Calculated properties

two-step thermal ALD of Cu on Cu(111), with a [CuCl]3 dose followed by a Si2H6 dose, doses: 10 Pa for 2 s then 100 Pa for 10 s, with 5 s purges | a mean-field microkinetic model on r²SCAN+rVV10//rev-vdW-DF2 (worse than guessing on published processes) (remark: this model missed its lab check; growth may be false or begin too cold, as the functionals may put it too far downhill; some by-products' volatility is assumed; self-limited growth, with solid Cu15Si4 favoured) | net per-cycle Cu growth at 200 °C 0.82 atoms/nm² | net per-cycle Cu growth at 300 °C 19 atoms/nm²